DFT results

r²SCAN predicts that ruthenium monosilicide (P2<sub>1</sub>/c, monoclinic) has an elastic constant (C11) of 429 GPa, an elastic constant (C12) of 226 GPa, an elastic constant (C13) of 181 GPa, an elastic constant (C22) of 446 GPa, an elastic constant (C23) of 138 GPa and an elastic constant (C33) of 252 GPa. r²SCAN predicts that PbBiO(PO<sub>4</sub>) (P-1, triclinic) has an elastic constant (C11) of 58.8 GPa, an elastic constant (C12) of 28.4 GPa, an elastic constant (C13) of 30.5 GPa, an elastic constant (C22) of 98.4 GPa, an elastic constant (C23) of 14.9 GPa and an elastic constant (C33) of 128 GPa. r2SCAN+U predicts that MnSi(BO<sub>3</sub>)<sub>2</sub> (R-3, rhombohedral) has an elastic constant (C11) of 442 GPa, an elastic constant (C12) of 126 GPa, an elastic constant (C13) of 88.6 GPa, an elastic constant (C33) of 224 GPa, an elastic constant (C44) of 55.9 GPa and an elastic constant (C14) of 17.1 GPa. r2SCAN+rVV10 gives NH4AsO2 (P21/c) an elastic constant (C11) of 48.1 GPa, an elastic constant (C12) of 19.0 GPa, an elastic constant (C13) of 17.0 GPa, an elastic constant (C22) of 62.4 GPa, an elastic constant (C23) of 19.0 GPa and an elastic constant (C33) of 42.8 GPa. r²SCAN predicts that LaAu<sub>2</sub>Zn<sub>3</sub> (P6/mmm, hexagonal) has an elastic constant (C11) of 145 GPa, an elastic constant (C12) of 72.0 GPa, an elastic constant (C13) of 74.9 GPa, an elastic constant (C33) of 164 GPa and an elastic constant (C44) of 36.4 GPa. r²SCAN predicts that BaIrSn2Ge (I4mm) has an elastic constant (C11) of 124 GPa, an elastic constant (C12) of 41.9 GPa, an elastic constant (C13) of 49.6 GPa, an elastic constant (C33) of 122 GPa, an elastic constant (C44) of 35.1 GPa and an elastic constant (C66) of 40.1 GPa. r²SCAN predicts that Ta3VMo8 (Immm) has an elastic constant (C44) of 98.6 GPa, an elastic constant (C55) of 96.5 GPa and an elastic constant (C66) of 150 GPa. r2SCAN+rVV10 gives C<sub>12</sub>H<sub>8</sub>CuI<sub>2</sub>N<sub>2</sub>O<sub>4</sub> (P2<sub>1</sub>/c, monoclinic) an elastic constant (C11) of 16.7 GPa, an elastic constant (C12) of 11.7 GPa, an elastic constant (C13) of 14.6 GPa, an elastic constant (C22) of 49.8 GPa, an elastic constant (C23) of 31.6 GPa and an elastic constant (C33) of 34.2 GPa. r²SCAN predicts that Ti<sub>4</sub>Mo<sub>2</sub>Si<sub>5</sub> (Ibam, orthorhombic) has an elastic constant (C11) of 367 GPa, an elastic constant (C12) of 128 GPa, an elastic constant (C13) of 83.4 GPa, an elastic constant (C22) of 369 GPa, an elastic constant (C23) of 92.3 GPa and an elastic constant (C33) of 314 GPa. r²SCAN gives TaNbSi (Fmmm, orthorhombic) an elastic constant (C44) of 91.5 GPa, an elastic constant (C55) of 140 GPa and an elastic constant (C66) of 137 GPa. r²SCAN predicts that Sc<sub>3</sub>(SeO<sub>3</sub>)<sub>4</sub>F (P6<sub>3</sub>, hexagonal) has an elastic constant (C11) of 97.5 GPa, an elastic constant (C12) of 40.8 GPa, an elastic constant (C13) of 25.1 GPa, an elastic constant (C33) of 131 GPa and an elastic constant (C44) of 35.6 GPa. r²SCAN predicts that Ba<sub>2</sub>NiC<sub>2</sub> (P-3m1, trigonal) has an elastic constant (C11) of 70.4 GPa, an elastic constant (C12) of 35.0 GPa, an elastic constant (C13) of 19.2 GPa, an elastic constant (C33) of 294 GPa, an elastic constant (C44) of 10.1 GPa and an elastic constant (C14) of -4.2 GPa. r²SCAN gives SrAuSi<sub>3</sub> (I4mm, tetragonal) an elastic constant (C11) of 137 GPa, an elastic constant (C12) of 67.3 GPa, an elastic constant (C13) of 61.8 GPa, an elastic constant (C33) of 150 GPa, an elastic constant (C44) of 60.7 GPa and an elastic constant (C66) of 38.9 GPa. r2SCAN+U predicts that Mg<sub>3</sub>MnO<sub>2</sub>(BO<sub>3</sub>)<sub>2</sub> (C2/m, monoclinic) has an elastic constant (C44) of 56.4 GPa, an elastic constant (C55) of 106 GPa, an elastic constant (C66) of 43.9 GPa, an elastic constant (C15) of -13.4 GPa, an elastic constant (C25) of -6.8 GPa and an elastic constant (C35) of 10.2 GPa. r²SCAN gives La<sub>2</sub>CoP (Amm2, orthorhombic) an elastic constant (C44) of 30.1 GPa, an elastic constant (C55) of 29.4 GPa and an elastic constant (C66) of 45.1 GPa. r²SCAN gives Gd5Ru2 (C2/c) an elastic constant (C46) of -2.0 GPa.